At the HSE12 level, trigonal C2CsPtRb (11-20) (P3m1) (d_slab = 8.2 Å) shows a calculated band gap of 1.33 eV.